Computed values

Compound  System  Method  Remark  Result
InGaZnO$_{4}$ in the amorphous state  Ga atom (bonded to 5 O; 3.42 Å from the defect) at an O vacancy (charge +2; the missing O was bonded to 3 In; nearest metals In at 2.1 Å, In at 2.2 Å, In at 2.4 Å, Ga at 3.2 Å and In at 3.3 Å)  r2SCAN  such values missed their lab check; a learned potential made the glass  quadrupole coupling C_Q of ⁷¹Ga -20.8 MHz; field-gradient asymmetry η 0.24
non-crystalline In-Ga oxide of metal composition In:Ga = 1:5  Ga atom (bonded to 4 O; 2.93 Å from the defect) at an O vacancy (charge +2; the missing O was bonded to 3 Ga; nearest metals Ga at 2.2 Å, Ga at 2.6 Å, Ga at 2.9 Å, Ga at 3.1 Å and Ga at 3.1 Å)  HSE06 on r²SCAN geometries  such values missed their lab check; a learned potential made the glass; the sign means little, as η is near 1  quadrupole coupling C_Q of ⁷¹Ga 12.8 MHz
amorphous indium gallium zinc oxide with an atomic ratio of In:Ga:Zn = 1:1:2  Ga atom (neighbours O at 1.84, 1.85 and 1.92 Å; H at 1.55 Å; nearest metal Ga at 2.99 Å; 1.55 Å from the defect) at an O vacancy holding one H (charge -1; as H on metal; the missing O was bonded to 1 In, 1 Ga and 1 Zn; nearest metals Ga at 1.7 Å, In at 2.2 Å, Zn at 2.4 Å, Zn at 3.1 Å and Zn at 3.2 Å)  HSE06 on r²SCAN geometries  such values missed their lab check; a learned potential made the glass; it may ionize in a larger cell; metals trap two of the electrons, and in HSE06 such forms are almost never as stable as charge +1; the sign means little, as η is near 1  quadrupole coupling C_Q of ⁷¹Ga -21.0 MHz; field-gradient asymmetry η 0.94
Ga$_{2}$O$_{3}$ in the amorphous state  Ga atom (bonded to 5 O; 3.77 Å from the defect) at an O vacancy holding one H (charge -1; as H on metal; the missing O was bonded to 3 Ga; nearest metals Ga at 1.7 Å, Ga at 1.9 Å, Ga at 2.1 Å, Ga at 3.1 Å and Ga at 3.3 Å)  r2SCAN  such values missed their lab check; a learned potential made the glass; metals trap two of the electrons; includes a lasting rearrangement of the glass; the sign means little, as η is near 1  quadrupole coupling C_Q of ⁷¹Ga 31.0 MHz; field-gradient asymmetry η 0.93
amorphous indium gallium zinc oxide with an atomic ratio of In:Ga:Zn = 1:4:1  Ga atom (bonded to 4 O; 2.83 Å from the defect) at interstitial H (charge -1; as H on metal; nearest metals Zn at 1.7 Å, In at 1.8 Å, Ga at 2.8 Å, Ga at 2.9 Å and Ga at 3.4 Å)  HSE06 on r²SCAN geometries  such values missed their lab check; a learned potential made the glass; usually not the lowest form at this charge  quadrupole coupling C_Q of ⁷¹Ga -15.6 MHz
non-crystalline In-Ga oxide of metal composition In:Ga = 1:2  Ga atom (bonded to 5 O at 1.89 to 2.12 Å), non-defective cell, melt-quench realization 5  LAK on r²SCAN geometries  such values missed their lab check; a learned potential made the glass  quadrupole coupling C_Q of ⁷¹Ga -22.1 MHz
non-crystalline Ga-Zn oxide of metal composition Ga:Zn = 2:1  Ga atom (bonded to 4 O; 3.99 Å from the defect) at an O vacancy holding one H (charge +1; as H on metal; the missing O was bonded to 3 Ga; nearest metals Ga at 1.6 Å, Ga at 2.2 Å, Ga at 2.7 Å, Zn at 3.2 Å and Ga at 3.5 Å)  r2SCAN  such values missed their lab check; a learned potential made the glass  quadrupole coupling C_Q of ⁷¹Ga 23.7 MHz; field-gradient asymmetry η 0.89
non-crystalline Ga-Zn oxide of metal composition Ga:Zn = 1:2  Ga atom (bonded to 4 O; 3.88 Å from the defect) at interstitial H (charge -1; as a hydroxyl; nearest metals Ga at 2.3 Å, Ga at 2.5 Å, Ga at 2.5 Å, Zn at 3.0 Å and Zn at 3.5 Å)  r2SCAN  such values missed their lab check; a learned potential made the glass; metals trap two of the electrons, and in HSE06 such forms are almost never as stable as charge +1  quadrupole coupling C_Q of ⁷¹Ga 14.7 MHz; field-gradient asymmetry η 0.52
non-crystalline Ga-Zn oxide of metal composition Ga:Zn = 5:1  Ga atom (bonded to 5 O at 1.87 to 2.14 Å), non-defective cell, melt-quench realization 7  r²SCAN with semicore states  such values missed their lab check; a learned potential made the glass  quadrupole coupling C_Q of ⁷¹Ga -10.8 MHz
amorphous indium gallium zinc oxide with an atomic ratio of In:Ga:Zn = 3:2:1  Ga atom (bonded to 4 O; 3.90 Å from the defect) at an O vacancy holding two H (charge 0; as two H on metals; the missing O was bonded to 1 In, 1 Ga and 1 Zn; nearest metals Ga at 1.8 Å, Zn at 1.9 Å, In at 2.2 Å, Ga at 3.2 Å and Ga at 3.5 Å)  HSE06 on r²SCAN geometries  such values missed their lab check; a learned potential made the glass  quadrupole coupling C_Q of ⁷¹Ga 22.6 MHz
amorphous Ga-Zn oxide (Ga:Zn = 1:1)  Ga atom (bonded to 5 O; 3.70 Å from the defect) at interstitial H (charge +1; as a hydroxyl; nearest metals Zn at 2.3 Å, Zn at 2.4 Å, Zn at 2.4 Å, Zn at 2.6 Å and Ga at 3.6 Å)  r2SCAN  such values missed their lab check; a learned potential made the glass  quadrupole coupling C_Q of ⁷¹Ga 12.2 MHz; field-gradient asymmetry η 0.27
amorphous indium gallium zinc oxide with an atomic ratio of In:Ga:Zn = 1:2:1  Ga atom (neighbours O at 1.89, 1.90, 1.93 and 2.25 Å; H at 1.62 Å; nearest metal Zn at 2.91 Å; 1.62 Å from the defect) at an O vacancy holding two H (charge 0; as two H on metals; the missing O was bonded to 2 Ga and 1 Zn; nearest metals Ga at 1.7 Å, Zn at 2.6 Å, Ga at 2.6 Å, Ga at 3.1 Å and Ga at 3.1 Å)  HSE06 on r²SCAN geometries  such values missed their lab check; a learned potential made the glass; includes a lasting rearrangement of the glass  quadrupole coupling C_Q of ⁷¹Ga 26.5 MHz; field-gradient asymmetry η 0.39
amorphous indium gallium zinc oxide with an atomic ratio of In:Ga:Zn = 1:3:2  Ga atom (bonded to 4 O; 3.62 Å from the defect) at an O vacancy holding one H (charge +1; as H on metal; the missing O was bonded to 2 Ga and 2 Zn; nearest metals Zn at 1.7 Å, Ga at 1.9 Å, Ga at 2.3 Å, Zn at 2.4 Å and Ga at 3.4 Å)  HSE06 on r²SCAN geometries  such values missed their lab check; a learned potential made the glass  quadrupole coupling C_Q of ⁷¹Ga 8.1 MHz
amorphous indium gallium zinc oxide with an atomic ratio of In:Ga:Zn = 2:1:3  Ga atom (bonded to 5 O; 3.63 Å from the defect) at an O vacancy holding two H (charge +2; as one H on metal and a hydroxyl; the missing O was bonded to 3 In and 1 Zn; nearest metals In at 2.1 Å, In at 2.1 Å, Zn at 2.5 Å, In at 2.6 Å and Zn at 3.2 Å)  r2SCAN  such values missed their lab check; a learned potential made the glass; the sign means little, as η is near 1  quadrupole coupling C_Q of ⁷¹Ga 9.2 MHz; field-gradient asymmetry η 0.98
amorphous indium gallium zinc oxide with an atomic ratio of In:Ga:Zn = 2:3:1  Ga atom (bonded to 5 O; 3.26 Å from the defect) at an O vacancy with one H 5.5 Å away (charge +1; as H on metal; the missing O was bonded to 1 In and 2 Ga; the metals nearest to the vacant site are Ga at 1.8 Å, Ga at 2.1 Å, In at 2.3 Å, Ga at 2.8 Å and Ga at 3.3 Å)  r2SCAN  such values missed their lab check; a learned potential made the glass  quadrupole coupling C_Q of ⁷¹Ga 16.7 MHz; field-gradient asymmetry η 0.64
amorphous indium gallium zinc oxide with an atomic ratio of In:Ga:Zn = 2:1:1  Ga atom (with a share of the trapped electrons; neighbours O at 1.89, 1.94 and 2.01 Å; nearest metal Zn at 2.47 Å; 1.8 Å from the defect) at an O vacancy holding one H (charge -1; as H on metal; the missing O was bonded to 1 In, 1 Ga and 1 Zn; nearest metals Zn at 1.5 Å, Ga at 1.8 Å, In at 2.0 Å, Ga at 2.7 Å and Zn at 3.5 Å)  HSE06 on r²SCAN geometries  such values missed their lab check; a learned potential made the glass; the structure isn't a minimum in HSE06; it may ionize in a larger cell; metals trap two of the electrons, and in HSE06 such forms are almost never as stable as charge +1  quadrupole coupling C_Q of ⁷¹Ga -26.2 MHz; field-gradient asymmetry η 0.30
non-crystalline In-Ga oxide of metal composition In:Ga = 2:1  Ga atom (bonded to 4 O at 1.82 to 1.86 Å), non-defective cell, melt-quench realization 8  LAK on r²SCAN geometries  such values missed their lab check; a learned potential made the glass  quadrupole coupling C_Q of ⁷¹Ga 16.2 MHz
amorphous indium gallium zinc oxide with an atomic ratio of In:Ga:Zn = 1:3:6  Ga atom (bonded to 4 O; 3.72 Å from the defect) at interstitial H (charge -1; as a hydroxyl; nearest metals Zn at 2.3 Å, Zn at 2.4 Å, Ga at 2.6 Å, Zn at 2.6 Å and In at 3.0 Å)  HSE06 on r²SCAN geometries  such values missed their lab check; a learned potential made the glass; metals trap two of the electrons, and in HSE06 such forms are almost never as stable as charge +1; includes a lasting rearrangement of the glass; the sign means little, as η is near 1  quadrupole coupling C_Q of ⁷¹Ga -7.9 MHz